First-principles data

According to AM05, CaRuO4 (space group I4_1/a) has a magnetization M of 0.00 μB per atom.